DFT results

Q: What does GGA-PBEsol give for Bi3SbSeTe5 (space group Cm, #8)?
A: The lowest optical phonon at the zone centre (negative if imaginary) is 34.01 cm⁻¹.

Task: estimate the r²SCAN+rVV10 result for Cd3SSeTe (space group P3m1, #156).
Answer: theoretical widest gap near the Fermi level 0.419 eV and theoretical gap between filled and empty levels 0.419 eV

Task: estimate the HSE06 hybrid DFT result for the 3C-SiC (1 1 0) surface (18.6 Å film, hydrogen-capped).
Answer: electron affinity 3.17 eV

Q: What does GGA-PBEsol give for a neutral O vacancy (next to 4 Li and 1 Ti) in Li8TiO6 (space group P63cm) (30-atom cell)?
A: The mean outward shift of the defect site's first shell of neighbours is 0.080 Å and the largest shift of a host atom is 0.145 Å.